HSE06 on r2SCAN geometries predicts that an O atom (bonded to 1 In and 2 Ga; 3.48 Å from the defect) at interstitial H (charge -1; as a hydroxyl; nearest metals Zn at 2.4 Å, Ga at 2.5 Å, Ga at 2.7 Å, Zn at 2.9 Å and Zn at 2.9 Å) in a-InGaZnO4 (remark: such values missed their lab check; a learned potential made the glass; it may ionize in a larger cell; metals trap two of the electrons, and in HSE06 such forms are almost never as stable as charge +1) has a quadrupole coupling C_Q of ¹⁷O of 5.30 MHz.